First-principles data

clean β-Si3N4(0001) slab, surface N atom (bonded to Si, and to C of the adsorbate; 1.3 Å above the adsorbate-free surface's top heavy atom) beside reacted CF4 (split into CF2 (on N) and 2 × F (on Si)), adsorbate coverage of 0.67 per nm²; HSE06 ΔSCF on r2SCAN+rVV10 geometries (remark: its lab check passed, but had no case like this; the surface is metastable, as it has a lower form; other products may be lower); EB(N 1s) (adsorbate-free surface E_vac = 0, calibrated to one experimental line): 404.18 eV; N 1s CLS relative to the substrate component: 1.52 eV